Computed values

antipolar orthorhombic (Pbca) Hf0.5Zr0.5O2 with S on 6.25% of the anion sites, σ = 0, single SQS configuration, Hf16Zr16O60S4 by DFT (LDA) (remark: not checked against measurements) → shortest pseudocubic lattice parameter 5.033 Å, b_pc (a_pc ≤ b_pc ≤ c_pc) 5.051 Å, max(a_pc, b_pc, c_pc) 5.265 Å
antipolar Pbca-ZrO2 with 6.25% of the host cations replaced by zinc and 6.25% by tungsten, σ = 0, single SQS configuration, Zr28Zn2W2O64 by DFT-PBEsol (remark: not checked against measurements) → shortest pseudocubic lattice parameter 5.002 Å, b_pc (a_pc ≤ b_pc ≤ c_pc) 5.060 Å, max(a_pc, b_pc, c_pc) 5.226 Å